Simulation summary

orthorhombic Cu12Sn2SiGe (Fmm2, no. 42) by PET-MAD-S 1.6 (machine-learned potential) → speed of sound (shear waves, polycrystal) 2.225 km/s, Debye temperature (elastic) 316.0 K
tetragonal Fe2Pt8Co5Ni (I-42m, no. 121) by EAM (force field) → speed of sound (shear waves, polycrystal) 1.961 km/s, Debye temperature (elastic) 281.1 K
rhombohedral Sc2YInO6 (R3, no. 146) by MACE-MPA-0+D3(BJ) (machine-learned potential) → speed of sound (shear waves, polycrystal) 3.710 km/s, Debye temperature (elastic) 528.2 K
Hf2ZrCN2 (Pm) by PET-OMat-S (machine-learned potential) → speed of sound (shear waves, polycrystal) 3.743 km/s, Debye temperature (elastic) 537.5 K
Al2PAs (R3m) by DFT (PBE) → speed of sound (shear waves, polycrystal) 3.798 km/s, Debye temperature (elastic) 447.0 K
SnPbSi4C5Ge (Cm) by PET-OMat-S (machine-learned potential) → speed of sound (shear waves, polycrystal) 4.135 km/s, Debye temperature (elastic) 564.1 K
Sr3CaHg2Sn2 (P-4m2) by DFT (PBE) → speed of sound (shear waves, polycrystal) 1.980 km/s, Debye temperature (elastic) 204.9 K
trigonal Si6Sn5Ge (P31m, no. 157) by DFT (PBE) → speed of sound (shear waves, polycrystal) 2.988 km/s, Debye temperature (elastic) 328.0 K
rhombohedral Au6SbAsS6 (R3, no. 146) by SevenNet-l3i5 (machine-learned potential) → speed of sound (shear waves, polycrystal) 1.001 km/s, Debye temperature (elastic) 116.2 K
triclinic Si2AsP3O14 (P1, no. 1) by MACE-MPA-0 (machine-learned potential) → speed of sound (shear waves, polycrystal) 5.080 km/s, Debye temperature (elastic) 774.4 K
triclinic MoWCr2Si8 (P-1, no. 2) by MACE-MPA-0 (machine-learned potential) → speed of sound (shear waves, polycrystal) 5.016 km/s, Debye temperature (elastic) 704.1 K
monoclinic InGa2AlSb4 (Cm, no. 8) by r2SCAN meta-GGA → speed of sound (shear waves, polycrystal) 2.417 km/s, Debye temperature (elastic) 255.6 K